1. amorphous InGaZnO4 of low density (5.53 g/cm³), O atom (bonded to 2 In, 1 Ga and 1 Zn; to 1 In, 1 Ga and 1 Zn without the defect; 2.62 Å from the defect) at interstitial H (charge -1; as a hydroxyl; nearest metals In at 2.5 Å, Ga at 2.5 Å, Ga at 2.6 Å, Zn at 2.6 Å and In at 3.1 Å): r²SCAN (remark: not checked against measurements; a learned potential made the glass; metals trap two of the electrons, and in HSE06 such forms are almost never as stable as charge +1; includes a lasting rearrangement of the glass; without the cell's charged background, about 0.2 eV higher per unit of positive charge; with the core hole its sign may differ) initial-state O 1s binding-energy shift (relative to its element's mean in the defect-free film) -0.20 eV, initial-state O 1s binding-energy shift (relative to the same atom without the defect) -0.07 eV